Computed values

Calculations on a free-standing (001) film of 8 cation layers cut from polar orthorhombic (Pca21) ZrO2 (polar axis c, with 1 × (OH⁻ added on the positive face and H⁺ added on the negative face) per 27 Å² cell) with r2SCAN+rVV10 (remark: not checked against measurements) yield a mean metal–ligand bond distance ⟨d⟩ in metal layer 7 numbered from the positive polar face of 2.148 Å and a mean metal–ligand bond distance ⟨d⟩ in metal layer 8 numbered from the positive polar face of 2.110 Å.
Calculations on a free-standing (011) film of 8 cation layers cut from polar orthorhombic (Pca21) HfO2 (polar axis c, with 1 × (F⁻ added on the positive face and H⁺ added on the negative face) per 37 Å² cell) with r2SCAN+rVV10 (remark: not checked against measurements) yield a mean metal–ligand bond distance ⟨d⟩ in metal layer 7 numbered from the positive polar face of 2.137 Å and a mean metal–ligand bond distance ⟨d⟩ in metal layer 8 numbered from the positive polar face of 2.080 Å.
Calculations on a slab model of the monoclinic Hf0.5Zr0.5O2 (111) surface (P21/c, free-standing, 8 cation layers) (Hf and Zr in alternate planes, with 4 H2O taken up on each face per 49 Å² cell) with r2SCAN+rVV10 (remark: not checked against measurements; sensitive to the arrangement of H) yield a mean metal–ligand bond distance ⟨d⟩ in metal layer 7 numbered from the termination with the higher vacuum level of 2.132 Å and a mean metal–ligand bond distance ⟨d⟩ in metal layer 8 numbered from the termination with the higher vacuum level of 2.137 Å.